{"formula": "gas-phase reaction CH3CH2C(O)CHCHCCH → CH2C(O)CHCHCCH + CH3", "xc": "r2SCAN-D4//PBE0-D3(BJ)", "remark": "not checked against measurements", "reaction enthalpy at 298 K [kJ/mol]": 314.6}
{"formula": "gas-phase dissociation SiEt2Cl2⁺ → SiEtCl2 + C2H5⁺", "xc": "ωB97M-V//ωB97X-D3(BJ)", "remark": "not checked against measurements", "dissociation energy at 0 K [eV]": 2.31}
{"formula": "bare (111) face of copper", "case": "reaction Hf(NEtMe)4 → Hf(NEtMe)3* + NEtMe* (Hf(NEtMe)4 = tetrakis(ethylmethylamido)hafnium) at a full inhibitor layer of ethanol (bound by EtOH → C2H5O* + ½ H2; 4.7 per nm²), less one molecule per cell,, 1.48 nm² cell", "xc": "optB88-vdW//r2SCAN+rVV10", "remark": "not checked against measurements; a product has no bond to the surface, and might desorb; includes a rearrangement of the surface; the inhibitors move aside, over an unknown barrier", "reaction energy (from the separated reactants to the adsorbed products) [eV]": -1.46}
{"formula": "Ba₂MgIr₄Ge₄", "sg": "Cmcm", "case": "r2SCAN structure, axes b < a < c", "xc": "r2SCAN + Boltzmann transport with a constant mean free path", "remark": "this method missed its lab check; so anisotropic that a polycrystal's value can lie far from the mean", "apparent carrier density from the size of the mean Hall coefficient at 295 K [×10²² cm⁻³]": 0.664, "Hall mobility at 295 K per nm of mean free path [cm²/(V s)]": 2.76}
{"formula": "a free-standing (0001) film of 8 cation layers cut from α (corundum, R-3c) Al2O3", "case": "indexed on a 4.8 × 4.8 × 13.0 Å cell, bare", "xc": "r2SCAN+rVV10", "remark": "the same calculation in HSE06 missed its lab check; the k-mesh can miss a band edge", "ionisation energy (from the bulk band edge, mean of both faces) [eV]": 6.78}
{"formula": "gaseous Sn(GeH3)Cl3", "case": "name: trichloro(germyl)tin", "xc": "ωB97X-D3(BJ)", "zero-point energy [eV]": 0.751, "lowest harmonic wavenumber [cm-1]": 51, "highest harmonic wavenumber [cm-1]": 2227}
{"formula": "amorphous SiO2 with 4.1 OH per nm²", "case": "reaction Ru(acac)2(CO)2 → Ru(acac)2(CO)* + CO (Ru(acac)2(CO)2 = bis(acetylacetonato)dicarbonylruthenium) at a full inhibitor layer of acetic acid (bound by AcOH + OH* → C2H3O2* + H2O; 3.4 per nm²), less one molecule per cell,, 1.45 nm² cell", "xc": "rev-vdW-DF2//r2SCAN+rVV10", "remark": "not checked against measurements; one patch of a glass that a learned potential made; the slab has a lower form", "transition-state energy (relative to the separated reactants) [eV]": 1.35, "activation barrier (from the adsorbed state) [eV]": 2.26, "shift of the transition-state energy by the inhibitor (inhibited less uninhibited surface, each at its best site) [eV]": 0.44, "reaction energy (from the separated reactants to the adsorbed products) [eV]": 0.75, "reaction energy (from the separated reactants to the separated products) [eV]": 0.97}
{"formula": "gaseous WS", "case": "name: tungsten monosulfide", "xc": "r2SCAN-D4//ωB97X-D3(BJ)", "remark": "a ground state's spin is unsure", "electronic energy of the quintet relative to the triplet [eV]": -0.31}
{"formula": "amorphous Si₃N₄ with surface densities of 4.3 NH₂ and 4.3 NH per nm²", "case": "reaction N-H* + SiMe3(NMe2) → N-SiMe3* + HNMe2 (SiMe3(NMe2) = (dimethylamino)trimethylsilane), 1.16 nm² cell, gas at 10 Pa", "xc": "transition-state theory on r2SCAN+rVV10", "remark": "this method missed its lab check on sticking probabilities; its edge-sharing tetrahedra may be unusually reactive; one patch of a glass that a learned potential made; the slab has a lower form", "Arrhenius activation energy of the reaction from the adsorbed state (250 °C) [eV]": 1.34, "log10 of the prefactor of the reaction from the adsorbed state in s⁻¹ (250 °C)": 11.4, "log10 of the rate constant of the reaction from the adsorbed state in s⁻¹ (250 °C)": -1.5, "log10 of the reverse rate constant in s⁻¹ (250 °C)": -3.6, "log10 of the reaction probability per collision (250 °C)": -13.5}
{"formula": "amorphous indium-gallium oxide (1:5 In:Ga)", "case": "In atom (bonded to 6 O; to 5 O without the defect; 4.00 Å from the defect) at an O vacancy holding one H (charge +1; as H on metal; the missing O was bonded to 3 Ga; nearest metals Ga at 2.0 Å, Ga at 2.2 Å, Ga at 2.7 Å, Ga at 3.0 Å and Ga at 3.3 Å)", "xc": "LAK on r2SCAN geometries", "remark": "such values missed their lab check, which had only other elements; a learned potential made the glass; includes a lasting rearrangement of the glass", "quadrupole coupling C_Q of ¹¹⁵In [MHz]": 211}
{"formula": "amorphous oxide with a metal composition of In:Ga:Zn = 1:3:2", "case": "In atom (bonded to 5 O; 2.60 Å from the defect) at interstitial H (charge +1; as a hydroxyl; nearest metals Zn at 2.4 Å, Zn at 2.5 Å, In at 2.6 Å, Zn at 2.7 Å and Zn at 3.0 Å)", "xc": "DFT (r2SCAN)", "remark": "such values missed their lab check, which had only other elements; a learned potential made the glass", "quadrupole coupling C_Q of ¹¹⁵In [MHz]": -264, "field-gradient asymmetry η": 0.66}
{"formula": "loss of one Cl atom from adsorbed CH₃Cl to the W(110) surface, leaving CH₃* and Cl*", "xc": "optB88-vdW//rev-vdW-DF2", "remark": "the same calculation in rev-vdW-DF2 missed its lab check; a structure isn't fully relaxed", "activation barrier from the adsorbed reactant [eV]": 0.34, "energy of the transition state relative to the gas-phase reactant [eV]": -0.33}
{"formula": "oxygen vacancy (V_O) close to the interface between amorphous Al₂O₃ and amorphous InGaZnO₄", "case": "1.2 Å into the amorphous Al2O3 from interface 1, at a site bonded to 2 Al + 1 Ga", "xc": "HISS", "remark": "one site in one model; includes a wider rearrangement of the stack; not converged with the cell's size; a lower structure may be missing; the same calculation in HSE06 missed its lab check", "effective correlation energy U (charge +1) [eV]": -1.84}
{"formula": "the gas-phase ion-pair formation e⁻ + Si2H5Cl → Si2H5⁺ + Cl⁻ + e⁻", "case": "parent molecule: chlorodisilane", "xc": "PBE0-D3(BJ)//ωB97X-D3(BJ)", "remark": "not checked against measurements", "thermochemical threshold energy at 0 K [eV]": 8.64}
{"formula": "amorphous In-Ga-Zn oxide (In:Ga:Zn = 10:1:1)", "case": "13 O atoms (those within 4 Å of the defect) at interstitial H (charge -1; as H on metal; nearest metals In at 1.9 Å, In at 2.2 Å, In at 2.5 Å, In at 3.4 Å and In at 3.6 Å)", "xc": "DFT (r2SCAN)", "remark": "not checked against measurements; a learned potential made the glass; usually not the lowest form at this charge; includes a lasting rearrangement of the glass; without the cell's charged background, about 0.2 eV higher per unit of positive charge", "mean initial-state O 1s binding-energy shift (relative to the same atoms without the defect) [eV]": 0.04}
{"formula": "unsupported 2-cation-layer (001) slab cleaved from ferroelectric o-ZrO₂ (Pca21)", "case": "polar axis c, with 2 H2O taken up on each face and 1 × (H⁺ taken off on the positive face and H⁺ added on the negative face) per 27 Å² cell", "xc": "r2SCAN+rVV10", "remark": "not checked against measurements", "mean bond length in cation layer 1 (counted from the polarization's positive face) [Å]": 2.150, "mean bond length in cation layer 2 (counted from the polarization's positive face) [Å]": 2.147}
{"formula": "the gas-phase reaction Ta(nPr)F4 → TaHF4 + propene", "xc": "CCSD(T)//PBE0-D3(BJ)", "remark": "not checked against measurements; the saddle lies below the separated products", "activation enthalpy at 298 K (one step) [kJ/mol]": 127.8}
{"formula": "Al₅W", "sg": "P6₃22", "case": "aluminum-on-tungsten antisite defect", "xc": "r2SCAN + dilute-defect thermodynamics with r2SCAN vibrations", "remark": "not checked against measurements", "log10 of the equilibrium concentration per lattice site at 400 °C (stoichiometric crystal)": -10.8, "log10 of the equilibrium concentration per lattice site at 400 °C (0.2 at.% excess Al)": -2.7, "log10 of the equilibrium concentration per lattice site at 400 °C (0.2 at.% excess W)": -20.4}
{"formula": "amorphous In-Ga-Zn oxide (In:Ga:Zn = 1:1:2)", "case": "O atom (bonded to 2 In and 1 Ga; 2.62 Å from the defect) at an O vacancy holding two H (charge +2; as one H on metal and a hydroxyl; the missing O was bonded to 3 In and 1 Zn; nearest metals Zn at 1.9 Å, In at 2.0 Å, In at 2.3 Å, In at 2.9 Å and Zn at 3.7 Å)", "xc": "LAK on r2SCAN geometries", "remark": "such values missed their lab check; a learned potential made the glass", "quadrupole coupling C_Q of ¹⁷O [MHz]": 5.58}
{"formula": "W(110), with half a layer of O in threefold hollows (2×1) versus amorphous SiO2 with 4.1 OH per nm²", "case": "initial uptake of tetrakis(ethylmethylamido)hafnium with no inhibitor, precursor at 10 Pa", "xc": "transition-state theory on rev-vdW-DF2//r2SCAN+rVV10 (no better than guessing on published processes)", "remark": "this method missed its lab check on sticking probabilities; first steps on ideal surfaces, not a film's selectivity; one patch of a glass that a learned potential made; the slab has a lower form; this approach missed its lab check on selectivity; uptake on O-covered W may be too high; uptake on SiO2 may be too high", "log10 of the uptake rate on O-covered W over that on SiO2 (150 °C)": 0.0, "log10 of the uptake rate on O-covered W over that on SiO2 (250 °C)": 0.0, "log10 of the uptake rate on O-covered W over that on SiO2 (350 °C)": 0.0}
{"formula": "gas-phase reaction Hf(OiPr)4 + NH3 → Hf(NH2)(OiPr)3 + iPrOH", "xc": "r2SCAN-D4//PBE0-D3(BJ)", "remark": "not checked against measurements", "reaction enthalpy at 298 K [kJ/mol]": 74.8}
{"formula": "*AlCl₃ + *RhCl₃ → *AlCl₄ + *RhCl₂ on the mixed Al/Rh-terminated RhAl(110) surface", "xc": "rev-vdW-DF2", "remark": "this method puts whole depositions too far uphill", "reaction energy (each species adsorbed separately) [eV]": -0.51}
{"formula": "gaseous Y(NH2)3", "case": "name: triamidoyttrium", "xc": "ωB97M-V without VV10//ωB97X-D3(BJ)", "remark": "not checked against measurements", "mean static electronic polarizability [Å³]": 10.6}
{"formula": "β-ZrF₄(100) with one added ZrF₄ unit", "case": "reaction Zr(NMe2)* + F* + Ga(NMe2)3(g) → Zr(NMe2)2* + GaF(NMe2)2(g) at the added Zr atom (originally bonded to 6 F), 1.54 nm² cell", "xc": "rev-vdW-DF2//r2SCAN+rVV10", "remark": "not checked against measurements; a state may be metastable", "reaction energy of the ligand's uptake [eV]": 0.29}
{"formula": "Si(001)-2×1 surface with a single subsurface C atom beneath the reactive site, otherwise clean", "case": "reaction GeH3* → GeH2* + H* (decomposition of an adsorbed fragment; the group's H moves to a surface Si atom that is three or more bonds from its site, and its Ge atom bonds to a surface Si atom that is two bonds from its site) at the two atoms of one dimer (Si-GeH3 and Si-H), 2.36 nm² cell", "xc": "r2SCAN+rVV10", "remark": "other bonds change too", "zero-point correction to the activation barrier [eV]": -0.08, "zero-point correction to the reaction energy [eV]": 0.03}
{"formula": "an isolated pair of neutral As and Ir atoms", "case": "lowest electronic state found, head-on collision, by centre-of-mass energy", "xc": "scalar-relativistic PBE0", "remark": "not checked against measurements; lacks spin-orbit coupling, which matters here", "distance of closest approach (at 1 eV) [Å]": 1.712, "distance of closest approach (at 3 eV) [Å]": 1.662, "distance of closest approach (at 10 eV) [Å]": 1.544, "distance of closest approach (at 30 eV) [Å]": 1.374, "distance of closest approach (at 100 eV) [Å]": 1.142, "distance of closest approach (at 300 eV) [Å]": 0.911}
{"formula": "substitutional F at the O site in a-InGaZnO with In:Ga:Zn = 2:2:1", "case": "charge +1, as a fluoride ion, with F bonded to Ga at 1.94 Å, Zn at 2.27 Å, In at 2.44 Å", "xc": "DFT (r2SCAN)", "remark": "a learned potential made the glass", "highest harmonic wavenumber of the defect's atoms, with the host held [cm-1]": 394, "Bader charge of that F [e]": -0.81}
{"formula": "regular Al–O bond near the interface between amorphous Al₂O₃ and amorphous HfO₂ on top of it", "case": "1.3 Å into the amorphous Al2O3 from interface 1, total charge 0, reaction: Al-O + H2 → Al-H + H-O", "xc": "RPBE + transition-state theory with a kT/h prefactor", "remark": "one path at one site in one model; the bonds that change differ from those named; not checked against measurements", "log10 of the zero-point-corrected forward rate per second (at 125 °C)": -2.2, "log10 of the zero-point-corrected forward rate per second (at 400 °C)": 4.2}
{"formula": "amorphous In-Ga-Zn oxide (In:Ga:Zn = 4:2:3)", "case": "Ga atom (bonded to 4 O; 3.86 Å from the defect) at interstitial H (charge -1; as H on metal; nearest metals Ga at 1.6 Å, Zn at 2.0 Å, In at 2.7 Å, Zn at 3.0 Å and Zn at 3.3 Å)", "xc": "HSE06 on r2SCAN geometries", "remark": "such values missed their lab check; a learned potential made the glass; usually not the lowest form at this charge", "quadrupole coupling C_Q of ⁷¹Ga [MHz]": 10.3}
{"formula": "polar Pca2₁ Hf₀.₅Zr₀.₅O₂ with cation-site fractions of 12.5% Sc and 12.5% Nb", "case": "stress-free, one quasi-random Hf12Zr12Sc4Nb4O64 cell, uniform polarization reversal through the tetragonal structure", "xc": "DFT (PBEsol)", "remark": "the same calculation in r2SCAN+rVV10 missed its lab check; real films switch at far lower fields", "intrinsic coercive field from the path's steepest slope (forward) [MV/cm]": 12.3, "intrinsic coercive field from the path's steepest slope (backward) [MV/cm]": 13.2}
{"formula": "monoclinic HfO₂", "case": "substitutional niobium impurity at the hafnium site, net spin 0 μB at charge +1 and 1 μB at charge 0", "xc": "DFT (r2SCAN)", "remark": "the host also self-traps holes; such values missed their lab check", "emission width at 0 K (hole capture at charge 0) [eV]": 0.53}
{"formula": "RuCp2 adsorbed on amorphous InGaZnO4 with 6.9 OH per nm²", "case": "coverage 0.86 per nm², intact", "xc": "r2SCAN+rVV10", "remark": "not checked against measurements; one small patch, and a learned potential made the glass; the surface is metastable, as it has a lower form", "adsorption energy (negative if bound) [eV]": -0.99}